Crystal & Symmetry & System & Method & Remark & Result \\
\hline
hydrolytic cleavage of the scandium–oxygen bond of the Sc$_{2}$O$_{3}$ model compound Sc(OH)$_{2}$(H$_{2}$O)-OSc(OH)$_{2}$(H$_{2}$O) by H2O in an aqueous medium & - & 3 further explicit waters, in pure water, hydrolysis & ωB97M-V/C-PCM//B3LYP-D4 & this method missed its lab check; the metal has fewer neighbors than in many solids, so may react far more easily than its film; the metal may hold too few waters; ωB97M-V's barriers on metals are below measured ones; forms with a further bridge, which can be much lower, were left out & Δ‡G at 25 °C (greatest increase from the reactants or any preceding local minimum) 47.7 kJ/mol; log10 of the Eyring rate constant per bond (s⁻¹) in pure water at 25 °C 4.4 \\
monoclinic HfO$_{2}$ & P2$_{1}$/c & $\mathrm{N_{O}}$-$\mathrm{F_{i}}$ pair, charge -1, spin 1/2, on the O site with 3 Hf at a mean 2.08 Å, about C1 symmetry, nucleus: F with 1 N at 2.15 Å, 3 Hf at 2.20 to 2.57 Å and 3 O at 2.34 to 2.46 Å, part of the defect, 2.15 Å from the atom with the most spin & r²SCAN on HSE06 geometries & this charge is never the stable one & net spin within the atom's Voronoi cell 0.086 electrons \\
Ru(0001) with 6.0 Cl per nm² on its terrace & - & etch step *RuO3 + *Cl → RuO3Cl(g) (the Ru is an adatom, and takes Cl from the terrace), 1.01 nm² cell & RPBE//r²SCAN+rVV10 & not checked against measurements; a higher saddle may lie on the way; the product is barely a minimum; the saddle may be that of another motion & transition-state energy relative to the adsorbed products 0.00 eV \\
4H-SiC & - & $\mathrm{Co_{i}}$, in the lowest form on its migration path & HSE06 & the supercell may bias an open shell's anisotropy; not checked against measurements & minimum principal component of the elastic dipole tensor, charge state +1, Fermi level at the valence band maximum (positive for expansion) 5.4 eV; intermediate principal value of the elastic dipole tensor (positive = expansive) for charge state +1, Fermi level at the VBM 14.6 eV; highest elastic dipole principal value for the defect with charge +1, Fermi level at the top of the valence band (expansion positive) 14.6 eV \\